DFT-r2SCAN predicts that the As_Se defect in monoclinic AgYSSe (P21) (substitution level 1/8) (remark: doubtful) has a net spin moment of the cell of 0.926 μB.
HSE03 gives a (101)-oriented surface of tetragonal PdRh4Ta5 (P4/mmm) (11.2 Å slab) a work function of 4.1 eV.
DFT-HSE06 gives a (110)-oriented surface of tetragonal Au4Si (I-42m) (15.9 Å slab) a work function of 4.4 eV.
DFT-r2SCAN gives a neutral Mo-on-W antisite in NbW2Mo3 (Cmmm) (36-atom cell, from the pure elements) a defect formation energy of 0.0 eV.
HSE06+D3(BJ) gives a sheet of TaMoSe4 (Pmma) (4 layers) a density of states within about 0.2 eV of the Fermi level of 0.394 states/eV per atom.
PET-MAD-S 1.6+D3(BJ) (machine-learned potential) gives a (11-20)-oriented surface of rhombohedral In5NP4 (R3m) (6.1 Å slab) a surface energy of 0.9 J/m².
rMS-RPBEl predicts that HoAu2In (Fm-3m) has a density of states within about 0.2 eV of the Fermi level of 2.019 states/eV per atom, a mean Fermi velocity of 2.193 10⁵ m/s, a spin polarisation near the Fermi level of -77.03 % and a largest spin moment on one atom of 3.518 μB.
DFT-PBEsol gives monoclinic Au6HfMg5 (C2/m) an elastic Debye temperature of 227.1 K.
DFT-r2SCAN predicts that the In_Si defect (next to 4 Mo, 1 Si and 4 Ti) in monoclinic Mo3Ti2Si4 (P21/c) (substitution level 1/16) has a substitution energy of 2.1 eV.
MACE-MPA-0 (machine-learned potential) predicts that orthorhombic ordered MnP0.5As0.5 (Pmn21) (remark: without LO-TO splitting) has a top optical phonon of 332 cm⁻¹.
DFT-PBEsol gives a (001)-oriented surface of tetragonal Co4LaB4 (P42/n) (3.8 Å slab) a density of states within about 0.2 eV of the Fermi level of 0.725 states/eV per atom.
WC gives a (0001) surface slab of Zn2Pt3 (approximately 11 Å thick, {111} in cubic notation) a density of states within about 0.2 eV of the Fermi level of 0.498 states/eV per atom.
DFT-HSE06 gives monoclinic Tl5LaS4 (C2/m) a volume of 32 Å³ per atom.
DFT-r2SCAN gives the Bi_Y defect (next to 5 P and 1 Se) in tetragonal Y4P3Se (I4/mmm) (substitution level 1/16) a density of states within about 0.4 eV of the Fermi level of 0.212 states/eV per atom.
DFT-PBEsol predicts that the Sc_Ga⁰ defect (site 1 of 3) in orthorhombic Ga3Sc4Ge (Pmm2) (32 atoms per supercell) has a density of states within about 0.4 eV of the Fermi level of 0.752 states/eV per atom.
r2SCAN+SOC predicts that the Va_S⁰ defect (next to 1 Mo and 2 V) in a sheet of VMoS4 (36-atom supercell, elemental reference states) has a defect formation energy of 1.8 eV.
DFT-PBEsol gives a (100)-oriented surface of orthorhombic PdCs2S2 (Cmc21) (5.5 Å slab) a work function of 2.3 eV.
optB88-vdW predicts that a (11-20)-oriented surface of hexagonal CoIr3 (P-6m2) (5.4 Å slab) has a work function of 4.6 eV.
DFT-r2SCAN predicts that a (100)-oriented surface of tetragonal AgBGeO4 (I-4) (12.1 Å slab) has an electron affinity of 3.5 eV.
HSE12s predicts that a (100)-oriented surface of orthorhombic MgBa2As2 (Cmc21) (9.1 Å slab) has a computed smallest direct gap of 0.968 eV.
rev-vdW-DF2 gives a sheet of TaSnS4 (C2/m) (5 layers) a density of states within about 0.2 eV of the Fermi level of 0.392 states/eV per atom.
DFT-r2SCAN gives a neutral Ti vacancy in Mg2TiRh4In (P4/mmm) (32-atom cell) a mean outward shift of the defect site's first shell of neighbours of 0.040 Å and a largest shift of a host atom of 0.088 Å.
DFT-r2SCAN gives the (001) surface of Cr2AgS4 (C2/m) (5.3 Å film) a density of states within about 0.2 eV of the Fermi level of 0.366 states/eV per atom and a spin polarisation near the Fermi level of -53.41 %.
r2SCAN+SOC predicts that a (10-10)-oriented surface of hexagonal Sn2Sc6Si (P-62m) (6.6 Å slab) (remark: doubtful: it includes the strain energy of another functional's geometry) has a surface energy of 1.4 J/m².
DFT-HSE06 gives the Ru_Co⁰ defect (next to 4 Co, 4 Ru and 4 Ta) in tetragonal Co3Ru3Ta2 (P4mm) (32-atom supercell, elemental reference states) (remark: doubtful: it includes the strain energy of another functional's geometry) a defect formation energy of -0.5 eV.
DFT-r2SCAN gives a (110)-oriented surface of tetragonal W4V5Nb (P4/mmm) (6.5 Å slab) a work function of 4.9 eV.
PBEsol+DMFT predicts that a (100)-oriented surface of tetragonal NiCo2W (I-4m2) (3.5 Å slab) has a largest lasting moment of a d shell in the paramagnet of 1.228 μB, a largest instantaneous moment of a d shell of 1.764 μB and a mass enhancement of the quasiparticles of 2.845.
DFT-r2SCAN predicts that the H_i⁰ defect in tetragonal Au2BaO2 (I41/amd) (30 atoms per supercell) has a net spin moment of the cell of 1 μB and a largest spin moment on one atom of 0.152 μB.
DFT-HSE06 gives a (10-10)-oriented surface of HP-SnPdLa (6.6 Å slab) a computed band gap of 0.0 eV.
r2SCAN+rVV10 gives a (100)-oriented surface of tetragonal Cr2ReO6 (P42/mnm) (4.5 Å slab) a work function of 5.4 eV.
PET-MAD-S 1.6 (machine-learned potential) gives tetragonal GaZn4Pt5 (P4/mmm) an energy of formation of -0.6 eV per atom.
revPBE0 predicts that a neutral Ta vacancy in Li3TaO4 (C2/m) (48-atom cell) has a computed gap between filled and empty levels of 0.000 eV, a net spin moment of the cell of 5 μB and a largest spin moment on one atom of 0.994 μB.